Calculated properties

PBEsol (partly with r2SCAN force constants) + T-matrix and Boltzmann transport gives Ga replacing B in cubic BAs (F-43m) (charge q = 0, n_def = 1×10²⁰ cm⁻³) (remark: the same calculation in r2SCAN missed its lab check) a mean rate of pure mass-difference scattering of phonons by defects at 1.5 THz of 0.18 ns⁻¹, a mean rate of pure mass-difference scattering of phonons by defects at 2 THz of 0.66 ns⁻¹, a mean rate of pure mass-difference scattering of phonons by defects at 3 THz of 6.2 ns⁻¹, a mean rate of pure mass-difference scattering of phonons by defects at 4 THz of 41 ns⁻¹, a mean rate of pure mass-difference scattering of phonons by defects at 6 THz of 18 ns⁻¹ and a mean rate of pure mass-difference scattering of phonons by defects at 8 THz of 11 ns⁻¹.
rev-vdW-DF2 predicts that SiH2OCH(CH2N(CH3)2)(CH3) adsorbed on Ni/Si-terminated NiSi(111) has a nearest-neighbour N_ads–Si_surf distance of 2.13 Å, a nearest-neighbour O_ads–Si_surf distance of 1.98 Å, a nearest-neighbour Si_ads–Ni_surf distance of 2.18 Å, a d_min(Si_ads-Si_surf) of 2.93 Å, a r(C–C) within the adsorbate of 1.52 Å and a longest C–N bond in the adsorbed species of 1.50 Å.
r2SCAN+rVV10 gives the reaction Hf* + 4 F* + 4 Al(CH3)3(g) → Hf vacancy + Hf(CH3)4(g) + 4 AlF(CH3)2(g) at a top Hf atom (originally bonded to 6 F) on amorphous HfOF2 (1.39 nm² cell) (remark: this method missed its lab check on which materials etch; one site of one small amorphous model) a net reaction energy per atom removed of 4.12 eV.
TASK on r2SCAN geometries gives C2/m β-Ga2O3 with 8.33% Ti-for-Ga substitution (3.2×10²¹ dopants per cm³) (periodic supercell, dopant charge state q = 0, site next to 6 O, undoped r2SCAN cell parameters, SOC not included) (remark: not checked against measurements) a mean energy of the second-lowest minority-spin Ti d level in the conduction band (above the valence band edge) of 7.50 eV, a bottom of the second-lowest minority-spin Ti d level in the conduction band (above the valence band edge) of 6.64 eV, a top of the second-lowest minority-spin Ti d level in the conduction band (above the valence band edge) of 8.95 eV, a filling of the second-lowest minority-spin Ti d level in the conduction band of 0.0 % and a share on Ti of the second-lowest minority-spin Ti d level in the conduction band of 56 %.